First-principles data

We ran r2SCAN on HSE06 geometries on a nitrogen interstitial in β-gallium(III) oxide (C2/m) (charge +1, spin 1, about Cs symmetry, nucleus: O with 4 Ga at 1.89 to 2.10 Å, 2.81 Å from the atom with the most spin, mean of 2 alike) and found that its nuclear quadrupole coupling constant of ¹⁷O is -2.56 MHz and its Voronoi spin population of the atom is 0.028 electrons.